low-density amorphous structure of InGaZnO4 at 4.75 grams per cubic centimetre, O atom (bonded to 1 In, 1 Ga and 1 Zn at 1.82 to 2.13 Å) (the higher in coupling of 2 such), quenched sample no. 2, free of defects by LAK on r2SCAN geometries (remark: such values missed their lab check; a learned potential made the glass) => ¹⁷O QCC (C_Q) 4.97 MHz
amorphous In-Ga-Zn-O (In:Ga:Zn = 2:1:1), O atom (bonded to 1 In and 2 Ga; 3.36 Å from the defect) at an O vacancy holding one H (charge -1; as H on metal; the missing O was bonded to 1 In and 2 Ga; nearest metals Ga at 1.8 Å, In at 2.1 Å, Ga at 2.7 Å, In at 3.2 Å and Zn at 3.3 Å) by LAK on r2SCAN geometries (remark: such values missed their lab check; a learned potential made the glass; it may ionize in a larger cell; metals trap two of the electrons, and in HSE06 such forms are almost never as stable as charge +1; includes a lasting rearrangement of the glass) => ¹⁷O QCC (C_Q) 4.63 MHz
amorphous In-Ga-Zn-O (In:Ga:Zn = 3:1:1), O atom (bonded to 3 In and 1 Ga; 2.59 Å from the defect) at an O vacancy holding one H (charge -1; as H on metal; the missing O was bonded to 3 In and 1 Ga; nearest metals Ga at 1.4 Å, In at 2.0 Å, In at 2.5 Å, In at 3.6 Å and Ga at 3.9 Å) by r2SCAN (remark: such values missed their lab check; a learned potential made the glass; metals trap two of the electrons, and in HSE06 such forms are almost never as stable as charge +1) => ¹⁷O QCC (C_Q) 2.80 MHz, electric field gradient asymmetry parameter 0.37
amorphous In-Ga-Zn oxide (In:Ga:Zn = 1:3:6), O atom (bonded to 1 In, 1 Ga and 2 Zn; 3.56 Å from the defect) at an O vacancy (charge +2; the missing O was bonded to 2 Ga and 1 Zn; nearest metals Ga at 1.8 Å, Zn at 2.0 Å, Ga at 2.7 Å, Zn at 3.0 Å and Zn at 3.5 Å) by LAK on r2SCAN geometries (remark: such values missed their lab check; a learned potential made the glass; includes a lasting rearrangement of the glass) => ¹⁷O QCC (C_Q) 2.48 MHz
amorphous In-Ga oxide (In:Ga = 3:1), O atom (bonded to 4 In; 3.80 Å from the defect) at interstitial H (charge +1; as a hydroxyl; nearest metals In at 2.5 Å, In at 2.7 Å, In at 2.7 Å, In at 2.9 Å and In at 3.0 Å) by LAK on r2SCAN geometries (remark: such values missed their lab check; a learned potential made the glass; includes a lasting rearrangement of the glass) => ¹⁷O QCC (C_Q) -2.09 MHz
amorphous In-Ga-Zn-O (In:Ga:Zn = 1:1:4), O atom (bonded to 1 Ga and 2 Zn; 3.94 Å from the defect) at interstitial H (charge +1; as a hydroxyl; nearest metals Zn at 2.3 Å, Ga at 2.4 Å, Ga at 2.7 Å, Zn at 2.8 Å and Zn at 3.2 Å) by HSE06 on r2SCAN geometries (remark: such values missed their lab check; a learned potential made the glass; includes a lasting rearrangement of the glass) => ¹⁷O QCC (C_Q) 4.01 MHz
a-In2O3, O atom (bonded to 4 In; 3.91 Å from the defect) at interstitial H (charge -1; as H on metal; nearest metals In at 1.9 Å, In at 1.9 Å, In at 2.7 Å, In at 2.7 Å and In at 3.4 Å) by LAK on r2SCAN geometries (remark: such values missed their lab check; a learned potential made the glass; usually not the lowest form at this charge; includes a lasting rearrangement of the glass) => ¹⁷O QCC (C_Q) -1.47 MHz
a-Ga2O3, O atom (bonded to 3 Ga at 1.87 to 1.91 Å), quenched sample no. 3, free of defects by r2SCAN (remark: such values missed their lab check; a learned potential made the glass) => ¹⁷O QCC (C_Q) 5.88 MHz, electric field gradient asymmetry parameter 0.29
amorphous In-Ga-Zn oxide (In:Ga:Zn = 4:1:1), O atom (bonded to 3 In; 3.83 Å from the defect) at interstitial H (charge -1; as H on metal; nearest metals Zn at 1.7 Å, In at 2.1 Å, Ga at 2.2 Å, In at 3.2 Å and In at 3.7 Å) by HSE06 on r2SCAN geometries (remark: such values missed their lab check; a learned potential made the glass; usually not the lowest form at this charge; includes a lasting rearrangement of the glass) => ¹⁷O QCC (C_Q) 5.84 MHz
non-crystalline In-Ga oxide of metal composition In:Ga = 2:1, O atom (bonded to 2 In and 1 Ga; 3.05 Å from the defect) at an O vacancy holding one H (charge -1; as H on metal; the missing O was bonded to 2 In and 1 Ga; nearest metals In at 1.8 Å, In at 2.2 Å, Ga at 2.9 Å, Ga at 3.2 Å and Ga at 3.2 Å) by r2SCAN (remark: such values missed their lab check; a learned potential made the glass; it may ionize in a larger cell; metals trap two of the electrons, and in HSE06 such forms are almost never as stable as charge +1) => ¹⁷O QCC (C_Q) 4.27 MHz, electric field gradient asymmetry parameter 0.22
amorphous In-Zn oxide (In:Zn = 1:2), O atom (bonded to 1 In and 2 Zn; to 2 In and 2 Zn without the defect; 3.82 Å from the defect) at an O vacancy holding two H (charge +2; as one H on metal and a hydroxyl; the missing O was bonded to 2 In and 2 Zn; nearest metals Zn at 2.0 Å, In at 2.1 Å, In at 2.6 Å, Zn at 3.0 Å and Zn at 3.0 Å) by HSE06 on r2SCAN geometries (remark: such values missed their lab check; a learned potential made the glass) => ¹⁷O QCC (C_Q) 2.60 MHz
amorphous In-Zn oxide (In:Zn = 1:3), O atom (bonded to 3 In and 1 Zn at 2.04 to 2.14 Å), defect-free, quenched sample 1 by r2SCAN (remark: such values missed their lab check; a learned potential made the glass) => ¹⁷O QCC (C_Q) -1.78 MHz, electric field gradient asymmetry parameter 0.25